Calculated properties

- ordered Bi₂Se₁.₅Te₁.₅ in No. 12: r2SCAN+D3(BJ) calculated bandgap energy 0.56 eV
- AgAl in No. 187, (112̄0)-oriented surface, 8.8 Å thick film: DFT-r2SCAN E_vac − E_F 4.13 eV
- L10 NiZn, (110)-oriented surface, 9.6 Å thick film: DFT-PBE E_vac − E_F 4.46 eV
- BaCdAsF in No. 129, (100)-oriented surface, 4.4 Å thick film: DFT-r2SCAN average nearest-neighbor distance ⟨d_NN⟩ 2.587 Å, separation of the closest pair of atoms 2.530 Å
- Ta2O5 in Cmmm, (010) surface, 13.0 Å film: HSE06@PBE EA 4.03 eV [lab value: Ta2O5 (phase not stated): electron affinity = 3.3 eV]
- C54 titanium digermanide, (010)-oriented surface, 10.7 Å thick film: DFT-PBEsol E_vac − E_F 4.62 eV
- normal spinel dizinc stannate, neutral oxygen-site vacancy, simulation box of 28 atoms: DFT-PBEsol calculated width of the largest electronic gap close to E_F 0.610 eV, calculated occupied-unoccupied gap 0.610 eV
- Zr₃Ga₂ in No. 127: DFT-PBE (remark: doubtful: it includes the strain energy of another functional's geometry) E_form -0.54 eV per atom
- BiSbTe₃, neutral tellurium-site vacancy (next to 2 Bi and 1 Sb) in a sheet, 20-atom supercell, elemental reference states: DFT-PBEsol energy of formation 1.26 eV
- ordered Li₂S₀.₅Se₀.₅ in No. 166, (112̄0)-oriented surface, 8.3 Å thick film: DFT-PBE calculated minimum direct energy gap 3.286 eV
- InAl₅ in No. 12, (010)-oriented surface, 4.5 Å thick film: DFT-PBE calculated bandgap energy 0.00 eV
- iridium (Ir), (001)-oriented surface, 17.3 Å thick film: WC mean density of states in a window of roughly ±0.2 eV centred on E_F 0.943 states/eV per atom
- wurtzite ZnSe in P63mc, Cl substituting for Se, 1 in 18: r2SCANh calculated width of the largest electronic gap close to E_F 2.104 eV, calculated occupied-unoccupied gap 0.000 eV, total spin moment m_s of the cell 1 μ_B, largest local magnetic moment (spin contribution) 0.035 μ_B [lab value: undoped ZnSe (wurtzite, P63mc): band gap = 2.8 eV (300 K, direct)]
- calcium sulphate (CaSO₄) in No. 216, (110)-oriented surface, 6.0 Å thick film: DFT-PBE EA 2.27 eV
- SnSiO4 in Cmmm, (010) surface, 16.1 Å film: DFT-r2SCAN γ_surf 1.47 J/m2
- ordered In₀.₅Ga₀.₅Se in No. 8, free-standing 2D crystal, layer number N = 1: MACE-MPA-0+D3(BJ) (machine-learned potential) cleavage energy E_cl 0.29 J/m2